Calculated properties

tin-doped Hf0.5Zr0.5O2 in the polar Pca2_1 phase, Sn on 6.25% of cation sites, coherent with the (111) plane of the polar phase at -2% biaxial strain, in its own most stable orientation, one SQS supercell (Hf15Zr15Sn2O64) by HSE06 on r²SCAN+rVV10 geometries (remark: not checked against measurements) => calculated electronic band gap (counting any defect levels) 5.53 eV
α-cristobalite SiO2(101) surface with 4.9 single silanol groups per nm², band of the torsion of OH2 bonded to La (mixed with the torsion of OH bonded to Si; one mode per cell) at the reacting site before the step La-O-H* + HfCl4 → La-O-HfCl3* + HCl (earlier: LaCp3 binds at O-H and loses Cp as CpH, then H2O replaces the grafted group's Cp with OH, releasing CpH (twice)), cell covering 1.6 square nanometres by r²SCAN+rVV10 (remark: other bonds also changed, which the equation doesn't show; less sure, as it couples to atoms that were held) => share of the assigned vibration in the band 52 %
HfZrO4 (Pc, monoclinic), gallium-fluorine pair (Ga_Hf–F_O), polar orthorhombic phase, Hf and Zr in alternate (001) planes, charge -1, spin 1/2, on the O site with 2 Hf and 1 Zr at a mean 2.11 Å, about C1 symmetry, nucleus: O with 1 Ga at 1.98 Å, 2 Zr at 2.15 to 2.21 Å and 1 Hf at 2.21 Å, 1.98 Å from the atom with the most spin by HSE06 hybrid DFT (remark: this charge is never the stable one) => ¹⁷O A_iso -77.9 MHz, A_dip(¹⁷O) (A∥ = A_iso + 2A_dip) -7.47 MHz, ¹⁷O quadrupole coupling constant 1.33 MHz, electric field gradient asymmetry parameter 0.78, net unpaired spin inside the atomic Voronoi polyhedron 0.056 electrons, net s-electron spin within the atom's projector augmented-wave sphere 0.008 electrons
amorphous Ga-Zn-O with Ga:Zn = 5:1, O atom (bonded to 2 Ga and 1 Zn at 1.80 to 2.15 Å), no defects, quench #7 by HSE06 on r²SCAN geometries (remark: such values missed their lab check; a learned potential made the glass) => ¹⁷O NMR quadrupolar coupling parameter C_Q -5.02 MHz
baddeleyite-type HfO2, cobalt interstitial defect, net charge -1 e by r2SCAN meta-GGA => mean Bader charge per atom for 2 Hf atoms lying 2.7 Å from the defect center 2.51 e, mean net Bader charge of 2 oxygen atoms located 2.9 Å from the center of the defect (algebraically lower of 2 site types there) -1.33 e, Bader charge of one O atom 2.9 Å from the defect center (higher value of the 2 types at that distance) -1.29 e, Bader charge of one Hf atom 2.9 Å from the defect center 2.62 e, Bader charge of one O atom 3.0 Å from the defect center -1.35 e, Bader charge of one O atom 3.1 Å from the defect center -1.30 e
H-covered Ge(111), reaction CH3(g) + H* → CH4(g) (abstraction by a radical) at a surface Ge atom, 1.25 nm² cell by HSE06-D3(BJ)//r²SCAN+rVV10 with a ωB97M-V cluster correction (remark: not checked against measurements; its electronic state is in doubt) => reaction energy ΔE, separated reactants → adsorbed products (before desorption) -1.73 eV, energy needed to release the adsorbed product into the gas phase 0.11 eV
clean (110) surface of niobium, etch step CH3F(g) → CH3 (on 3 Nb) + F (on 3 Nb) (CH3F breaking its C-F bond), simulation cell with a 1.23 nm² cross-section parallel to the surface by transition-state theory on r²SCAN+rVV10 (remark: not checked against measurements) => log10 r (r in s⁻¹ per free site) from the gas phase at 1 Torr, 25 °C 4.2, log10 r (r in s⁻¹ per free site) from the gas phase at 1 Torr, 250 °C 3.9, log10 r (r in s⁻¹ per free site) from the gas phase at 1 Torr, 600 °C 4.0, log10 of the rate constant (s⁻¹) from the adsorbed state at 25 °C 7.4, log10 of the rate constant (s⁻¹) from the adsorbed state at 250 °C 9.7, log10 of the rate constant (s⁻¹) from the adsorbed state at 600 °C 11.1
gaseous YI2, name: yttrium diiodide by binary-encounter-Bethe (BEB) theory on G0W0 levels//ωB97X-D3(BJ) (remark: not checked against measurements) => σ_max (total electron-impact ionization) 17.0 Å², electron energy at the peak of the ionisation cross section 50 eV
the reaction Co(tmeda)Cl2(g) + 1/2 (CH3)3CNH2(g) → Co(s) + 5/6 tmeda(g) + 1/2 CH3C(CH2)NH2(g) + 7/12 C2H4(g) + 1/3 HCN(g) + 2 HCl(g), tmeda: tetramethylethylenediamine by ωB97M-V with measured sublimation enthalpies (remark: this method missed its lab check) => enthalpy change of the reaction at 298 K 2.90 eV
Ga3AlP4 (P-43m), Hf on Ga's site, an ordered alloy by r2SCAN meta-GGA => unpaired electron number in the q = +1 state 0.0, unpaired electron number in the q = 0 state 1
cleavage of SiH3Cl* into SiH3* + Cl* on a TaSi2(10-12) slab terminated by Si and pre-covered by 7.9 CH3 per nm², 1.53 nm² of surface per periodic cell by rev-vdW-DF2 (remark: this method missed its lab check on clean surfaces' barriers; the surface itself rearranges; the layer has a lower arrangement that the search missed; the barrier may be far too high, as the path may not begin at the reactant's lowest pose; the saddle has no imaginary mode on a rigid slab; further bonds break past the saddle) => reverse activation barrier from the separately adsorbed products 1.68 eV
amorphous phase of In-Ga-Zn-O with 5:1:3 cation stoichiometry, O atom (bonded to 3 In and 1 Zn; 3.01 Å from the defect) at an O vacancy (charge +2; the missing O was bonded to 2 In and 2 Zn; nearest metals In at 2.1 Å, Zn at 2.2 Å, In at 2.6 Å, Zn at 2.8 Å and In at 3.4 Å) by HSE06 on r²SCAN geometries (remark: such values missed their lab check; a learned potential made the glass) => ¹⁷O NMR quadrupolar coupling parameter C_Q 1.39 MHz